First-principles data

amorphous InGaZnO4, In atom (bonded to 5 O; 2.75 Å from the defect) at interstitial H (charge -1; as H on metal; nearest metals In at 1.8 Å, Zn at 2.0 Å, In at 2.2 Å, In at 2.7 Å and Zn at 2.8 Å) | DFT-r2SCAN (remark: not checked against measurements; a learned potential made the glass; usually not the lowest form at this charge; without the cell's charged background, about 0.2 eV higher per unit of positive charge; with the core hole its sign may differ) | initial-state In 1s binding-energy shift (relative to its element's mean in the defect-free film) -0.15 eV | initial-state In 1s binding-energy shift (relative to the same atom without the defect) 0.05 eV
4H-SiC [P63mc], B on C's site next to Cl on C's site, 4H polytype, charge +2, Cs symmetry | RPBE at r2SCAN's lattice | mean distance from B to 3 Si neighbours (for the defect's B) 1.890 Å
alpha-quartz silica [P3221], complex of C substituting for O and C substituting for Si, charge 0, C1 symmetry, local vibrational mode: the 3rd highest of 3, in a phonon gap | HSE06 at r2SCAN's lattice (remark: its lab check passed, but had no case like this) | harmonic wavenumber 948 cm-1
the reaction CH3C(O)CHCCHC* → CH2C(O)CHCCHC* + H* on Ru(0001) | harmonic transition-state theory on optB88-vdW//rev-vdW-DF2 (remark: the same calculation in rev-vdW-DF2 missed its lab check on barriers) | log10 of the forward rate constant in s⁻¹ (200 °C) 7.9 | log10 of the forward rate constant in s⁻¹ (300 °C) 8.6 | log10 of the forward rate constant in s⁻¹ (400 °C) 9.2 | log10 of the backward rate constant in s⁻¹ (300 °C, per site at unit coverages) 6.4
a-HfO2 (6.7 OH/nm²), reaction O-H* + HfCp(NMe2)3 → O-Hf(C5H5)(NMe2)2* + HNMe2 (HfCp(NMe2)3 = (cyclopentadienyl)tris(dimethylamido)hafnium) at a full inhibitor layer of CF3COOH (bound by CF3COOH + OH* → C2O2F3* + H2O; 4.2 per nm²), 1.19 nm² cell, gas at 10 Pa | transition-state theory on optB88-vdW//r2SCAN+rVV10 (remark: not checked against measurements; a surface atom is drawn up, over an unknown barrier; an unconfirmed saddle; one patch of a glass that a learned potential made; with estimated vibrations) | log10 of the reverse rate constant in s⁻¹ (250 °C) 4.9
clean Cu(110) surface after uptake of 11.2 Br atoms/nm², 0.72 nm² cell | r2SCAN+rVV10 (remark: a rebuilt layer, which a real surface needn't reach) | number of broken back bonds in the cell 13
tetragonal P42/nmc Hf0.75Zr0.25O2 with La substituting 6.25% of the cation sites and charge-compensating vacancies on 1.56% of the O sites, stress-free, one quasi-random Hf23Zr7La2O63 cell | DFT-PBEsol (remark: not checked against measurements; the tetragonal cell is distorted, and is tetragonal only on average; the cell is held, and may deform if free) | mean optical permittivity 5.22
MoCl4 on the (110) surface of molybdenum precovered with 5.3 hydrogen atoms per nm², 1.12 nm² cell | optB88-vdW//rev-vdW-DF2 (remark: the same calculation in rev-vdW-DF2 missed its lab check on clean surfaces; it may split as it lands; an adsorbed state may be short-lived) | change in adsorption energy from the clean surface (positive if weaker) 0.01 eV
cobalt aluminide [Pm-3m], suspended (110)-oriented film, 0.8 nm in thickness,, 4 atomic layers, with 8.9 H atoms/nm² adsorbed in an ordered layer on the top face, 300 K, current along [1-10] | r2SCAN on rescaled PBEsol geometries (remark: not checked against measurements) | ballistic conductance per width (Fermi level shifted by -0.2 eV) 6.20 G₀/nm | ballistic conductance per width (Fermi level shifted by -0.1 eV) 5.90 G₀/nm | ballistic conductance per width (Fermi level shifted by +0.1 eV) 4.82 G₀/nm | ballistic conductance per width (Fermi level shifted by +0.2 eV) 4.35 G₀/nm
scandium trialuminide [Pm-3m], randomly distributed C interstitials, 5.8 per 100 lattice sites | DFT-PBEsol | density 3.08 g/cm³ | volume change from the perfect crystal with as many sites (uncertain by 0.5 points or more) 2.4 %
one Br-for-Si substitution 4.2 Å deep in TaSi2(10-12) with Si termination | rev-vdW-DF2 | height of Br above the clean surface's top atoms -4.14 Å | displacement of Br from the lattice site 0.04 Å | distance from Br to the nearest Ta 2.59 Å | distance from Br to the nearest Si 2.78 Å | Bader charge of Br -0.66 e | largest displacement of a host atom 0.26 Å
tantalum atom replacing ruthenium at the Σ3 [1-10](112) symmetric tilt grain boundary in RuAl of CsCl type, one solute atom per 0.87 nm² | DFT-PBEsol (remark: not checked against measurements) | segregation energy from a substitutional site in bulk RuAl (negative if bound) (most stable site) -0.74 eV
on Ni(111), the step SiHOC(CH3)(CHC(CH3)(O))(a) → acac(a) + SiH(a), acac: acetylacetonate | RPBE//rev-vdW-DF2 | activation barrier from the adsorbed reactant 0.71 eV